Within r2SCAN+rVV10, the removal of one surface atom as SnF4(g) on fluorinated (110) surface of rutile SnO2 bearing 4.7 terminal and 4.7 bridging F atoms per nm², following uptake of 0.8 HF molecules per nm² (cell area 1.29 nm²) (remark: not checked against measurements; an upper bound; sensitive to the slab's thickness) is found to have a lowest-energy removal cost among the sites examined, any ligands taken off the surface of 5.95 eV. The removal of one surface atom as MoCl4(g) on initially clean Mo(100) after adsorption of 10.1 Cl atoms per nm² (cell area 0.79 nm²) was studied in RPBE//r2SCAN+rVV10 (remark: not checked against measurements; an upper bound; r2SCAN+rVV10's magnetism here may be an artefact), where its lowest-energy removal cost among the sites examined, any ligands taken off the surface equals 3.47 eV. The removal of one surface atom as Al(g) on initially clean Al(110) after adsorption of 6.7 N atoms per nm² (cell area 0.90 nm²) was studied in r2SCAN+rVV10 (remark: not checked against measurements; a rebuilt layer, which a real surface needn't reach; an upper bound), where its lowest-energy removal cost among the sites examined, any ligands taken off the surface equals 4.27 eV. Within rev-vdW-DF2//r2SCAN+rVV10, the removal of one surface atom as SiF(g) on Si0.5Ge0.5(100)-(2×1), with one H on each dimer atom, after replacing 3.3 H per nm² by F (1.23 nm² cell) (remark: not checked against measurements; an upper bound; one random arrangement of the alloy) is found to have a lowest-energy removal cost among the sites examined, any ligands taken off the surface of 5.04 eV. Within r2SCAN+rVV10, the removal of one surface atom as TiO2(g) on TiN(100), bare before modification, with each of 11.2 N per nm² replaced by 2 O (cell area 0.71 nm²) (remark: not checked against measurements; a rebuilt layer, which a real surface needn't reach; an upper bound) is found to have a lowest-energy removal cost among the sites examined, any ligands taken off the surface of 8.53 eV. The removal of one surface atom as HfCl4(g) on aminated m-HfO2(001) (3.8 μ-NH2/nm², 3.8 μ-OH/nm²) + 5.7 adsorbed HCl/nm² (cell area 1.05 nm²) was studied in r2SCAN+rVV10 (remark: not checked against measurements; a rebuilt layer, which a real surface needn't reach; an upper bound; the starting surface has a lower form), where its lowest-energy removal cost among the sites examined, any ligands taken off the surface equals 4.88 eV. Within r2SCAN+rVV10, the removal of one surface atom as AlBr3(g) on (0001) surface of α-Al2O3 with 7.3 HBr per nm² adsorbed on the clean surface (cell area 1.37 nm²) (remark: not checked against measurements; a rebuilt layer, which a real surface needn't reach; an upper bound) is found to have a lowest-energy removal cost among the sites examined, any ligands taken off the surface of 0.94 eV. Within HSE06//r2SCAN+rVV10, the removal of one surface atom as NH3(g) on structurally rearranged NH2- and NH-functionalized amorphous Si3N4 that has adsorbed 5.2 HF molecules per square nanometer (cell area 1.16 nm²) (remark: not checked against measurements; a rebuilt layer, which a real surface needn't reach; an upper bound; one patch of a glass that a learned potential made) is found to have a lowest-energy removal cost among the sites examined, any ligands taken off the surface of 0.28 eV. Within RPBE//r2SCAN+rVV10, the removal of one surface atom as SiH2(g) on initially bare Si(100), with buckled dimers (p(2×2)), after adsorbing 1.7 H per nm² (1.18 nm² cell) (remark: not checked against measurements; an upper bound) is found to have a lowest-energy removal cost among the sites examined, any ligands taken off the surface of 5.51 eV. The removal of one surface atom as RuBr4(g) on initially clean Ru(0001) after adsorption of 11.9 Br atoms per nm² (cell area 0.76 nm²) was studied in RPBE//r2SCAN+rVV10 (remark: not checked against measurements; a rebuilt layer, which a real surface needn't reach; an upper bound), where its lowest-energy removal cost among the sites examined, any ligands taken off the surface equals -0.44 eV. The removal of one surface atom as SiF4(g) on siloxane-bridged (0001) surface of α-quartz SiO2, initially bare, after substitution of 2 F for each of 2.8 O atoms per nm² (cell area 1.44 nm²) was studied in RPBE//r2SCAN+rVV10 (remark: not checked against measurements; a rebuilt layer, which a real surface needn't reach; an upper bound), where its lowest-energy removal cost among the sites examined, any ligands taken off the surface equals 0.75 eV. Within r2SCAN+rVV10, the removal of one surface atom as PtI4(g) on initially clean Pt(111) after adsorption of 7.5 I atoms per nm² (cell area 0.80 nm²) (remark: not checked against measurements; a rebuilt layer, which a real surface needn't reach; an upper bound) is found to have a lowest-energy removal cost among the sites examined, any ligands taken off the surface of 5.72 eV. The removal of one surface atom as ZnBr2(g) on hydroxylated wurtzite ZnO(0001), with 5.6 bridging OH per nm², after replacing 1.8 OH per nm² by Br (1.08 nm² cell) was studied in r2SCAN+rVV10 (remark: not checked against measurements; a rebuilt layer, which a real surface needn't reach; an upper bound; the polar slab has an unscreened field), where its lowest-energy removal cost among the sites examined, any ligands taken off the surface equals 5.10 eV. The removal of one surface atom as GeF2(g) on initially clean Ge(100)-p(2×2) with buckled dimers after adsorption of 4.7 F atoms per nm² (cell area 1.28 nm²) was studied in HSE06//r2SCAN+rVV10 (remark: not checked against measurements; an upper bound), where its lowest-energy removal cost among the sites examined, any ligands taken off the surface equals 2.78 eV. The removal of one surface atom as TiCl4(g) on rearranged form of bare C54-TiSi2(001), after adsorbing 7.7 Cl per nm² (cell area 1.57 nm²) was studied in r2SCAN+rVV10 (remark: not checked against measurements; a rebuilt layer, which a real surface needn't reach; an upper bound), where its lowest-energy removal cost among the sites examined, any ligands taken off the surface equals 0.96 eV. The removal of one surface atom as GaBr3(g) on reconstructed bare β-Ga2O3(010) after substitution of Br for O (2.9 O sites per nm², 2 Br per site) (cell area 1.37 nm²) was studied in HSE06//r2SCAN+rVV10 (remark: not checked against measurements; a rebuilt layer, which a real surface needn't reach; an upper bound), where its lowest-energy removal cost among the sites examined, any ligands taken off the surface equals 2.69 eV. Within r2SCAN+rVV10, the removal of one surface atom as MoF6(g) on monolayer MoS2, after replacing 11.5 S per nm² by F (1.40 nm² cell) (remark: not checked against measurements; an upper bound) is found to have a lowest-energy removal cost among the sites examined, any ligands taken off the surface of 12.31 eV. Within r2SCAN+rVV10, the removal of one surface atom as CuO(g) on initially clean Cu(110) after adsorption of 5.6 O atoms per nm² (cell area 0.72 nm²) (remark: not checked against measurements; a rebuilt layer, which a real surface needn't reach; an upper bound) is found to have a lowest-energy removal cost among the sites examined, any ligands taken off the surface of 6.41 eV. The removal of one surface atom as CF(g) on diamond (100) surface, initially bare with (2×1) symmetric dimers, with 4.0 × 10¹⁴ F atoms/cm² adsorbed (cell area 1.01 nm²) was studied in r2SCAN+rVV10 (remark: not checked against measurements; an upper bound; its electronic state is in doubt; r2SCAN+rVV10's magnetism here may be an artefact), where its lowest-energy removal cost among the sites examined, any ligands taken off the surface equals 8.27 eV. The removal of one surface atom as AlBr3(g) on HBr/AlN(10-10) (4.3 molecules nm⁻² adsorbed on the clean surface) (cell area 0.93 nm²) was studied in rev-vdW-DF2//r2SCAN+rVV10 (remark: not checked against measurements; an upper bound), where its lowest-energy removal cost among the sites examined, any ligands taken off the surface equals 6.95 eV. The removal of one surface atom as AlBr3(g) on Br-covered NiAl(110) at a coverage of 13.0 Br atoms/nm², starting from the clean surface (cell area 0.92 nm²) was studied in RPBE//r2SCAN+rVV10 (remark: not checked against measurements; a rebuilt layer, which a real surface needn't reach; an upper bound), where its lowest-energy removal cost among the sites examined, any ligands taken off the surface equals -0.29 eV. The removal of one surface atom as NH3(g) on GaN(0001) (0.75 ML OH and 0.25 ML H2O filling the Ga top sites) + 1.0 HF adsorbed per nm² (cell area 1.05 nm²) was studied in rev-vdW-DF2//r2SCAN+rVV10 (remark: not checked against measurements; an upper bound; the polar slab has an unscreened field; the starting surface has a lower form), where its lowest-energy removal cost among the sites examined, any ligands taken off the surface equals 1.43 eV. The removal of one surface atom as H2O(g) on initially bare rutile TiO2(110), after adsorbing 5.2 HCl per nm² (1.15 nm² cell) was studied in RPBE//r2SCAN+rVV10 (remark: not checked against measurements; a rebuilt layer, which a real surface needn't reach; an upper bound; sensitive to the slab's thickness), where its lowest-energy removal cost among the sites examined, any ligands taken off the surface equals 0.32 eV. Within HSE06//r2SCAN+rVV10, the removal of one surface atom as GaBr3(g) on rearranged variant of OH/a-InGaZnO4 after 5.2 Br-for-OH substitutions per nm² (cell area 1.16 nm²) (remark: not checked against measurements; a rebuilt layer, which a real surface needn't reach; an upper bound; one patch of a glass that a learned potential made) is found to have a lowest-energy removal cost among the sites examined, any ligands taken off the surface of 3.75 eV. Within rev-vdW-DF2//r2SCAN+rVV10, the removal of one surface atom as AsF3(g) on HF/GaAs(110) (2.2 molecules nm⁻² adsorbed on the clean surface) (cell area 1.35 nm²) (remark: not checked against measurements; an upper bound) is found to have a lowest-energy removal cost among the sites examined, any ligands taken off the surface of 3.97 eV. The removal of one surface atom as ZrF4(g) on pre-fluorinated monoclinic ZrO2(-111) (rearranged, F-bearing) that has lost 4.5 O/nm² and gained 2 F in place of each lost atom (cell area 1.33 nm²) was studied in RPBE//r2SCAN+rVV10 (remark: not checked against measurements; a rebuilt layer, which a real surface needn't reach; an upper bound), where its lowest-energy removal cost among the sites examined, any ligands taken off the surface equals -0.05 eV.